| Formula | Symmetry | System | Theory | Remark | Result |
|---|---|---|---|---|---|
| Ta2B | I4/mcm | - | HSE | - | density of states within about 0.2 eV of the Fermi energy 0.324 states/eV per atom |
| tetragonal ordered CoGa0.8Al0.2 | P4/mmm, #123 | - | LDA | doubtful: the average over energy may be far from the value at the Fermi level itself, and can even change the other way | density of states within about 0.2 eV of the Fermi energy 0.641 states/eV per atom |
| In2AlNSb2 | F222 | - | OFR2 | - | density of states within about 0.2 eV of the Fermi energy 0.449 states/eV per atom |
| cubic CaO6SrVZr | F-43m, #216 | - | vdW-DF-C09 | - | density of states within about 0.2 eV of the Fermi energy 0.313 states/eV per atom; near-E_F spin polarization 86.32 %; largest local magnetic moment (spin contribution) 0.863 μB |
| rhombohedral Au2GaPtSc4 | R-3m, #166 | on the lattice of Sc4PtCu2Ga | LDA | - | density of states within about 0.2 eV of the Fermi energy 0.696 states/eV per atom |
| trigonal BaCu2Sn2Y | P-3m1, #164 | - | GGA-PBEsol | - | density of states within about 0.2 eV of the Fermi energy 0.449 states/eV per atom |
| PrAuAl3 | I4mm | - | GGA-PBEsol | doubtful | density of states within about 0.2 eV of the Fermi energy 1.739 states/eV per atom |
| CaYZn2Ga2 | P-3m1 | - | GGA-PBEsol | - | density of states within about 0.2 eV of the Fermi energy 0.397 states/eV per atom |
| orthorhombic CN2V3W | Imm2, #44 | - | MS1 | - | density of states within about 0.2 eV of the Fermi energy 0.543 states/eV per atom |
| tetragonal BiIn3Te4 | I4/mmm, #139 | - | GGA-PBEsol | doubtful | density of states within about 0.2 eV of the Fermi energy 0.547 states/eV per atom |
| orthorhombic FeGe2Lu | Cmcm, #63 | - | vdW-DF2 | - | density of states within about 0.2 eV of the Fermi energy 0.806 states/eV per atom |
| Ru3Rh | Pmm2 | - | LAK | - | density of states within about 0.2 eV of the Fermi energy 0.864 states/eV per atom; average Fermi velocity 5.232 10⁵ m/s |
| NbSn2S6 | C2/m | - | r²SCAN+rVV10 | - | density of states within about 0.2 eV of the Fermi energy 0.200 states/eV per atom |
| hexagonal CaIrO3 | P6322, #182 | +1% biaxial strain in the (0001) plane | r²SCAN | - | density of states within about 0.2 eV of the Fermi energy 0.546 states/eV per atom; strain energy 1.709 meV atom⁻¹; direction-averaged in-plane stress σ_ip (positive for tension) 1.777 GPa |
| hexagonal InPd3Sn2 | P6/mmm, #191 | on the lattice of Ni3InSn2 | GGA-PBEsol | - | density of states within about 0.2 eV of the Fermi energy 0.258 states/eV per atom; Hill shear modulus 81.74 GPa; modulus of elasticity (Hill average) 223.3 GPa; elastic stiffness c11 403.0 GPa; elastic stiffness c12 244.9 GPa; elastic stiffness c13 193.1 GPa |
| tetragonal MoPtTa2 | P4/mmm, #123 | - | rVV10 | - | density of states within about 0.2 eV of the Fermi energy 0.840 states/eV per atom; average Fermi velocity 4.094 10⁵ m/s |